Formula & Symmetry & System & Theory & Result \\
\hline
PKU-5 (Al4B6O15) & - & - & DFT-r2SCAN & clamped-ion dielectric permittivity ε(∞) 2.58; phonon contribution to the static permittivity 2.88; n 1.61; refractive index anisotropy (Δn) 0.060; normal-incidence reflectivity from ε$_{∞}$ 0.054; electronic polarisability 20.2 Å³ per formula unit \\
Mn$_{2}$CrO$_{4}$ & C2/c & for T = 300 K & r²SCAN+U & lattice thermal conductivity along the a axis 18 W m-1 K-1; b-direction phonon thermal conductivity k$_{ph}$ 19 W m-1 K-1; κ$_{L}$,c 18 W m-1 K-1 \\
Sr3FeMoO7 & I4mm & - & r²SCAN+U and PBEsol+U & frequency ω of the strongest infrared-active mode 599 cm-1; integrated molar absorption coefficient of the strongest IR band 3326 km/mol; total intensity of the IR-active modes 14262 km/mol; largest ω$_{LO}$ among the polar modes 810 cm-1 \\
CdIn$_{2}$GeN$_{4}$ & I-42m & - & DFT-r2SCAN & clamped-ion dielectric permittivity ε(∞) 7.73; phonon contribution to the static permittivity 5.43; n 2.78; refractive index anisotropy (Δn) 0.057; normal-incidence reflectivity from ε$_{∞}$ 0.222; electronic polarisability 18.9 Å³ per formula unit \\
α-Hg$_{2}$MoO$_{4}$ & - & - & r²SCAN+rVV10 & phonon free energy F$_{ph}$(50 K) 56 meV atom⁻¹; phonon free energy F$_{ph}$(100 K) 52 meV atom⁻¹; phonon free energy F$_{ph}$(200 K) 34 meV atom⁻¹; phonon free energy F$_{ph}$(298 K) 9 meV atom⁻¹; phonon free energy F$_{ph}$(600 K) -107 meV atom⁻¹; phonon free energy F$_{ph}$(1000 K) -316 meV atom⁻¹ \\
ScSbTe$_{3}$ & Pnma & for T = 600 K & r²SCAN+rVV10 & frequency at 50% cumulative lattice thermal conductivity 28 cm-1; frequency at 90% cumulative lattice thermal conductivity 80 cm-1 \\
RuSiP3O11 & R-3c & at 600 K & DFT-r2SCAN & frequency at 50% cumulative lattice thermal conductivity 57 cm-1; frequency at 90% cumulative lattice thermal conductivity 213 cm-1 \\
SrMgSbF & P4/nmm & - & DFT-r2SCAN & phonon free energy F$_{ph}$(50 K) 30 meV atom⁻¹; phonon free energy F$_{ph}$(100 K) 26 meV atom⁻¹; phonon free energy F$_{ph}$(200 K) 6 meV atom⁻¹; phonon free energy F$_{ph}$(298 K) -24 meV atom⁻¹; phonon free energy F$_{ph}$(600 K) -161 meV atom⁻¹; phonon free energy F$_{ph}$(1000 K) -402 meV atom⁻¹ \\